Computed values

PBEsol0 predicts that triclinic Sn<sub>2</sub>Ge<sub>2</sub>RuP<sub>4</sub> in P1 (remark: doubtful: it includes the strain energy of another functional's geometry) has an energy of mixing from Ge4RuP4 and Sn4RuP4 in the P1 structure of 36.74 meV/atom.